Computed values

Compound & Space group & Case & Method & Remark & Mean electron mass [electron masses] & observed \\
\hline
greenockite (cadmium(II) sulfide) & - & under biaxial strain of +2.4% in the (11-20) plane, other dimensions fixed & LDA & - & 0.10 & unstrained CdS (wurtzite, P63mc): electron mass 0.205 m_e (single crystal, exciton magneto-absorption) \\
ScTeI & - & sheet & PBEsol & - & 0.70 & - \\
Ti2HfPb3O9 & Cmmm & - & PBE & doubtful & 0.79 & - \\
AlBN2 & Pmma & - & LDA & - & 0.53 & - \\